First-principles data

orthorhombic barium monogermanide (BaGe) in Cmcm | r²SCAN + spin-orbit coupling (remark: The undoped crystal's own electrons and holes change the coefficient by 10 μV/K or more up to 10²⁰ per cm³ at 300 K, up to 10²¹ at 600 K and up to 10²¹ at 900 K, and the second set's often at heavier doping and lower temperature too. Those values, of which some even have their sign reversed, hang on the overlap, and on giving electrons and holes the same relaxation time. r2SCAN can close a real gap. HSE06 gives these bands no gap) | Sa (undoped, 300 K) -4 μV K⁻¹ | Sa (undoped, 600 K) -8 μV K⁻¹ | Sa (undoped, 900 K) -10 μV K⁻¹ | Seebeck coefficient along b at zero doping and T = 300 K -72 μV K⁻¹ | Seebeck coefficient along b at zero doping and T = 600 K -113 μV K⁻¹ | Seebeck coefficient along b at zero doping and T = 900 K -145 μV K⁻¹
monoclinic CoInTiS3 in P2_1/m, temperature: 300 K | r²SCAN+rVV10 | median phonon group velocity (heat-carrying modes, minimum-κ direction) 1.6 km s⁻¹ | median phonon scattering time for heat-carrying modes in the direction of poorest heat conduction 26 ps
monoclinic Ba3Sr2Si2N6 in C2/c, temperature: 600 K | DFT-r2SCAN | a-axis phonon thermal conductivity κph 1.4 W m⁻¹ K⁻¹ | κL,b 1.1 W m⁻¹ K⁻¹ | LTC along the c-axis 1.2 W m⁻¹ K⁻¹
orthorhombic Co2(TeO3)F2 in Pnma, temperature: 300 K | r²SCAN+U | median mean free path of heat-carrying phonons 27 nm | median group velocity of heat-carrying phonons 2.5 km s⁻¹ | median τph (heat carriers) 9.9 ps